Calculated properties

## Zr2BiAs3S12 (space group Pm)
r2SCAN results
mean distance between the bismuth site and the 3 closest atoms: 2.621 Å